First-principles data

When a single Ru adatom on a 1-ML pseudomorphic Ni overlayer on Cu(111) is calculated with RPBE (remark: the same calculation in r2SCAN+rVV10 missed its lab check on metal adatoms; the added element's arrangement is assumed), the adatom binding energy relative to the free atom (negative = bound) is -4.220 eV.
We ran GGA-PBEsol on a single W adatom on Ru(0001) with a quarter monolayer of Cl (remark: the same calculation in r2SCAN+rVV10 missed its lab check on metal adatoms; the adatom is metastable, as it's lower once it enters or rearranges the surface; the added element's arrangement is assumed) and found that its adatom binding energy relative to the free atom (negative = bound) is -7.868 eV.
When a single W adatom on Mo(110) with Sn in a quarter of its top layer is calculated with r²SCAN+rVV10 (remark: this method missed its lab check on metal adatoms; the added element's arrangement is assumed), the adatom binding energy relative to the free atom (negative = bound) is -5.612 eV.
When a single Ru adatom on one layer of pseudomorphic Mo on W(110) is calculated with RPBE (remark: the same calculation in r2SCAN+rVV10 missed its lab check on metal adatoms; the added element's arrangement is assumed), the adatom binding energy relative to the free atom (negative = bound) is -5.755 eV.
We ran GGA-PBEsol on a single Co adatom on a 1-ML pseudomorphic Mo overlayer on Ta(110) (remark: the same calculation in r2SCAN+rVV10 missed its lab check on metal adatoms; the added element's arrangement is assumed) and found that its adatom binding energy relative to the free atom (negative = bound) is -4.950 eV.
When an isolated tantalum atom adsorbed on the graphene basal plane is calculated with r²SCAN+rVV10 (remark: this method missed its lab check on metal adatoms), the adatom binding energy relative to the free atom (negative = bound) is -1.754 eV.
We ran rev-vdW-DF2 on a single Au adatom on clean TiN(100) (remark: the same calculation in r2SCAN+rVV10 missed its lab check on metal adatoms; the program warned about an electronic state) and found that its adatom binding energy relative to the free atom (negative = bound) is -2.546 eV.
When a single Rh adatom on Ir(110) is calculated with RPBE (remark: the same calculation in r2SCAN+rVV10 missed its lab check on metal adatoms), the adatom binding energy relative to the free atom (negative = bound) is -5.002 eV.